| formula | symmetry | case | functional | strain energy [meV per atom] | ⟨σ∥⟩ (tension positive) [GPa] |
|---|---|---|---|---|---|
| AlGa₂P₃ | I4̄m2, No. 119 | (001) biaxial strain, ε = +0.75% | GFN1-xTB (tight binding) | 0.789 | 0.756 |